Task: estimate the transition-state theory on r2SCAN+rVV10 result for the etch step (*O)3Si(OH) + H2O(g) + H2O(g) → (*O)2Si(OH)2 + *OH + H2O(g) (H2O breaking the Si-O back bond, with a second H2O as the proton's relay) on α-quartz SiO2(10-10) with 7.6 vicinal silanols per nm² (1.31 nm² cell) (remark: this method missed its lab check on barriers; a lower path may exist; the products lie above the transition state).
Answer: base-10 logarithm of the first-order rate constant in s⁻¹ for reaction of the adsorbed reactant at 25 °C -26.7, base-10 logarithm of the first-order rate constant in s⁻¹ for reaction of the adsorbed reactant at 250 °C -10.0 and base-10 logarithm of the first-order rate constant in s⁻¹ for reaction of the adsorbed reactant at 600 °C -1.0

Task: estimate the transition-state theory on HSE06-D3(BJ)//r2SCAN+rVV10 result for the etch step (*N)2(*NH)SiCl + HF(g) + H2O(g) → (*N)2SiClF + *NH2 + H2O(g) (HF breaking the Si-N back bond (to *NH), with H2O as the proton's relay) on β-Si3N4(0001) with 6.0 Cl and 6.0 NH per nm² (1.50 nm² cell) (remark: r2SCAN+rVV10 missed its lab check on barriers; a lower path may exist; the path runs on past a lower adduct).
Answer: base-10 logarithm of the first-order rate constant in s⁻¹ for reaction of the adsorbed reactant at 25 °C -30.0, base-10 logarithm of the first-order rate constant in s⁻¹ for reaction of the adsorbed reactant at 250 °C -13.3 and base-10 logarithm of the first-order rate constant in s⁻¹ for reaction of the adsorbed reactant at 600 °C -4.6

Q: What does transition-state theory on HSE06-D3(BJ)//r2SCAN+rVV10 give for the ligand transfer F* + HCOOH → HCOO* + HF, which hands HCOO to a top Al atom (originally bonded to 2 O and 2 F) on surface-fluorinated α-Al₂O₃(0001), 10.2 F nm⁻² (1.37 nm² surface cell) (remark: r2SCAN+rVV10 missed its lab check on barriers; a lower path may exist; the starting site has a lower form)?
A: The log10 of the first-order rate constant in s⁻¹ for reaction of the adsorbed reactant at 150 °C is -1.1, the log10 of the first-order rate constant in s⁻¹ for reaction of the adsorbed reactant at 250 °C is 1.7 and the log10 of the first-order rate constant in s⁻¹ for reaction of the adsorbed reactant at 350 °C is 3.5.

Q: What does transition-state theory on r2SCAN+rVV10 give for the etch step (*Si)2(*SiH)Si(NH2) + HBr(g) → (*Si)2SiBr(NH2) + *SiH2 (HBr breaking the Si-Si dimer bond) on Si(100)-(2×1), with one NH2 and one H on each dimer, and every NH2 on the same side of the row (1.18 nm² cell) (remark: this method missed its lab check on barriers; a higher saddle may lie on the way; a proton is already shared or passed in the adsorbed state)?
A: The base-10 logarithm of the first-order rate constant in s⁻¹ for reaction of the adsorbed reactant at 25 °C is -7.4, the base-10 logarithm of the first-order rate constant in s⁻¹ for reaction of the adsorbed reactant at 250 °C is 1.7 and the base-10 logarithm of the first-order rate constant in s⁻¹ for reaction of the adsorbed reactant at 600 °C is 6.7.